| Compound | Space group | Functional | Plasma frequency [eV] | Rms Fermi velocity [×10⁵ m/s] | Resistivity times mean free path [×10⁻¹⁶ Ω m²] | Lowest plasma frequency [eV] | Highest plasma frequency [eV] | Resistivity times mean free path along best axis [×10⁻¹⁶ Ω m²] |
|---|---|---|---|---|---|---|---|---|
| orthorhombic Ni3CoSe2S2 | Cmm2, No. 35 | DFT (r2SCAN) | 2.89 | 3.06 | 19.3 | 2.79 | 3.04 | 17.3 |